| Crystal | System | Theory | Remark | Result |
|---|---|---|---|---|
| amorphous InGaZnO4 (cooled at 270 K/ps) | Ga atom (bonded to 4 O; 2.99 Å from the defect) at an O vacancy (charge +2; the missing O was bonded to 1 In and 2 Ga; nearest metals Ga at 2.0 Å, In at 2.1 Å, In at 2.8 Å, Ga at 3.0 Å and Ga at 3.1 Å) | DFT-r2SCAN | such values missed their lab check; a learned potential made the glass; the sign means little, as η is near 1 | ⁷¹Ga quadrupole coupling constant (C_Q) 18.5 MHz; electric field gradient asymmetry parameter 0.96 |
| non-crystalline In-Ga oxide of metal composition In:Ga = 1:5 | Ga atom (bonded to 5 O; to 4 O without the defect; 2.63 Å from the defect) at interstitial H (charge +1; as a hydroxyl; nearest metals Ga at 2.5 Å, Ga at 2.6 Å, In at 2.8 Å, Ga at 2.8 Å and Ga at 2.8 Å) | LAK on r2SCAN geometries | such values missed their lab check; a learned potential made the glass; includes a lasting rearrangement of the glass | ⁷¹Ga quadrupole coupling constant (C_Q) 26.2 MHz |
| amorphous Ga-Zn oxide (Ga:Zn = 1:1) | Ga atom (bonded to 4 O at 1.82 to 1.89 Å) (the lower in coupling of 2 such), defect-free, quenched sample 7 | DFT-r2SCAN | such values missed their lab check; a learned potential made the glass | ⁷¹Ga quadrupole coupling constant (C_Q) -19.1 MHz; electric field gradient asymmetry parameter 0.07 |
| amorphous mixed oxide of indium, gallium and zinc in the atomic proportions 1:4:1 | Ga atom (bonded to 4 O; 3.86 Å from the defect) at interstitial H (charge -1; as H on metal; nearest metals Zn at 1.6 Å, Ga at 1.8 Å, Ga at 2.4 Å, Ga at 2.8 Å and Ga at 2.9 Å) | LAK on r2SCAN geometries | such values missed their lab check; a learned potential made the glass; usually not the lowest form at this charge; includes a lasting rearrangement of the glass | ⁷¹Ga quadrupole coupling constant (C_Q) -30.6 MHz |
| non-crystalline Ga-Zn oxide of metal composition Ga:Zn = 5:1 | Ga atom (bonded to 5 O; 3.51 Å from the defect) at interstitial H (charge -1; as a hydroxyl; nearest metals Zn at 2.5 Å, Ga at 2.5 Å, Ga at 2.6 Å, Ga at 2.6 Å and Ga at 2.8 Å) | DFT-r2SCAN | such values missed their lab check; a learned potential made the glass; metals trap two of the electrons | ⁷¹Ga quadrupole coupling constant (C_Q) 17.5 MHz; electric field gradient asymmetry parameter 0.12 |
| non-crystalline In-Ga oxide of metal composition In:Ga = 1:2 | Ga atom (bonded to 5 O; 3.02 Å from the defect) at an O vacancy (charge 0; the missing O was bonded to 3 Ga; nearest metals Ga at 1.5 Å, Ga at 1.5 Å, Ga at 2.4 Å, Ga at 3.0 Å and Ga at 3.0 Å) | HSE06 on r2SCAN geometries | such values missed their lab check; a learned potential made the glass | ⁷¹Ga quadrupole coupling constant (C_Q) -7.3 MHz |
| non-crystalline Ga-Zn oxide of metal composition Ga:Zn = 2:1 | Ga atom (bonded to 4 O; 3.14 Å from the defect) at interstitial H (charge +1; as a hydroxyl; nearest metals Ga at 2.4 Å, Zn at 2.5 Å, Zn at 2.6 Å, Ga at 2.8 Å and Ga at 3.1 Å) | DFT-r2SCAN | such values missed their lab check; a learned potential made the glass | ⁷¹Ga quadrupole coupling constant (C_Q) -22.7 MHz; electric field gradient asymmetry parameter 0.85 |
| amorphous Ga2O3 | Ga atom (bonded to 5 O; 2.51 Å from the defect) at interstitial H (charge +1; as a hydroxyl; nearest metals Ga at 2.3 Å, Ga at 2.4 Å, Ga at 2.4 Å, Ga at 2.5 Å and Ga at 2.9 Å) | HSE06 on r2SCAN geometries | such values missed their lab check; a learned potential made the glass | ⁷¹Ga quadrupole coupling constant (C_Q) -13.0 MHz |
| amorphous mixed oxide of indium, gallium and zinc in the atomic proportions 2:3:1 | Ga atom (bonded to 4 O at 1.79 to 1.99 Å), quenched, defect-free, sample ID 6 | DFT-r2SCAN | such values missed their lab check; a learned potential made the glass; the sign means little, as η is near 1 | ⁷¹Ga quadrupole coupling constant (C_Q) -19.4 MHz; electric field gradient asymmetry parameter 0.97 |
| amorphous mixed oxide of indium, gallium and zinc in the atomic proportions 3:2:1 | Ga atom (bonded to 5 O at 1.82 to 2.07 Å), quenched, defect-free, sample ID 8 | HSE06 on r2SCAN geometries | such values missed their lab check; a learned potential made the glass | ⁷¹Ga quadrupole coupling constant (C_Q) -18.0 MHz |
| non-crystalline In-Ga oxide of metal composition In:Ga = 2:1 | Ga atom (bonded to 5 O; to 4 O without the defect; 2.58 Å from the defect) at an O vacancy holding one H (charge -1; as H on metal; the missing O was bonded to 2 In and 2 Ga; nearest metals In at 1.6 Å, In at 2.0 Å, Ga at 2.2 Å, Ga at 3.0 Å and Ga at 3.3 Å) | LAK on r2SCAN geometries | such values missed their lab check; a learned potential made the glass; it may ionize in a larger cell; metals trap two of the electrons, and in HSE06 such forms are almost never as stable as charge +1; includes a lasting rearrangement of the glass | ⁷¹Ga quadrupole coupling constant (C_Q) 29.0 MHz |
| amorphous mixed oxide of indium, gallium and zinc in the atomic proportions 4:2:3 | Ga atom (bonded to 4 O; 3.39 Å from the defect) at interstitial H (charge -1; as a hydroxyl; nearest metals Zn at 2.4 Å, In at 2.7 Å, In at 2.8 Å, In at 2.8 Å and Ga at 3.4 Å) | HSE06 on r2SCAN geometries | such values missed their lab check; a learned potential made the glass; it may ionize in a larger cell; metals trap two of the electrons, and in HSE06 such forms are almost never as stable as charge +1; includes a lasting rearrangement of the glass | ⁷¹Ga quadrupole coupling constant (C_Q) -14.8 MHz |
| amorphous mixed oxide of indium, gallium and zinc in the atomic proportions 5:1:3 | Ga atom (bonded to 4 O; 2.49 Å from the defect) at interstitial H (charge +1; as a hydroxyl; nearest metals Ga at 2.5 Å, In at 2.6 Å, In at 2.6 Å, In at 2.9 Å and In at 3.1 Å) | DFT-r2SCAN | such values missed their lab check; a learned potential made the glass; the sign means little, as η is near 1 | ⁷¹Ga quadrupole coupling constant (C_Q) 19.6 MHz; electric field gradient asymmetry parameter 0.99 |
| amorphous In-Ga-Zn oxide (In:Ga:Zn = 1:3:6) | Ga atom (bonded to 4 O; 3.34 Å from the defect) at an O vacancy (charge +2; the missing O was bonded to 1 In and 3 Zn; nearest metals Zn at 2.0 Å, Zn at 2.0 Å, In at 2.4 Å, Zn at 2.5 Å and Zn at 2.9 Å) | DFT-r2SCAN | such values missed their lab check; a learned potential made the glass | ⁷¹Ga quadrupole coupling constant (C_Q) -16.2 MHz; electric field gradient asymmetry parameter 0.58 |
| amorphous mixed oxide of indium, gallium and zinc in the atomic proportions 1:2:1 | Ga atom (bonded to 4 O; 3.17 Å from the defect) at an O vacancy with two H 2.2 and 4.7 Å away (charge +2; as one H on metal and a hydroxyl; the missing O was bonded to 2 In, 1 Ga and 1 Zn; the metals nearest to the vacant site are Zn at 2.0 Å, Ga at 2.1 Å, In at 2.5 Å, In at 2.9 Å and Ga at 3.2 Å) | DFT-r2SCAN | such values missed their lab check; a learned potential made the glass | ⁷¹Ga quadrupole coupling constant (C_Q) -21.3 MHz; electric field gradient asymmetry parameter 0.77 |
| amorphous In-Ga oxide (In:Ga = 1:1) | Ga atom (bonded to 4 O; 3.30 Å from the defect) at interstitial H (charge -1; as a hydroxyl; nearest metals In at 2.4 Å, Ga at 2.6 Å, In at 2.8 Å, Ga at 3.1 Å and Ga at 3.3 Å) | HSE06 on r2SCAN geometries | such values missed their lab check; a learned potential made the glass; metals trap two of the electrons, and in HSE06 such forms are almost never as stable as charge +1 | ⁷¹Ga quadrupole coupling constant (C_Q) 22.1 MHz |